DFT results

* Y2CrN3 [C2/m]: DFT-HSE06 magnetic moment per atom 0.00 μ_B/atom
* GaAl2As2Sb [I-4m2]: DFT (LDA) heat of formation -0.28 eV per atom
* Rb2K2SeS [Pmn21]: mBEEF electron effective mass m* 0.34 mₑ
* Y5Pb2O12 [C2/m], on the lattice of Y5Ge2O12: DFT-r2SCAN average nearest-neighbor distance ⟨d_NN⟩ 2.144 angstrom, ⟨d_NN⟩ (Pb site, 6-fold coordination) 2.093 angstrom
* MgScCu2 [Fm-3m], +2% biaxial strain in the (111) plane: SevenNet-l3i5 (machine-learned potential) volume per atom 16.4 Å3/atom
* Sc2Nb2SnGe [Imma]: PET-OMAD-S (machine-learned potential) volume per atom 19.8 Å3/atom
* wurtzite CdSe [P63mc], +1.5% uniaxial strain along [11-20], other dimensions held: DFT-r2SCAN (remark: doubtful) average ε_∞ 6.432, n_avg (long-wavelength limit, mean over directions) 2.536 [measured: unstrained CdSe (P63mc): electronic permittivity 6, refractive index 2.4 (at 4300 nm)]
* KNa2BiBr6 [R3], +1.6% biaxial strain in the (0001) plane: MACE-MPA-0 (machine-learned potential) volume per atom 36.1 Å3/atom